Simulation summary

Formula; System; Theory; Remark; E_seg^FS (interstitial site in bulk Ru → most stable site on either fracture surface, negative = bound) [eV]
N solute at the Σ7(21-30)[0001] STGB in hcp Ru; solute coverage of one atom per 0.61 nm²; r2SCAN; "not checked against measurements; a lower, rearranged form isn't counted; the host has moments that may be an artifact"; -2.71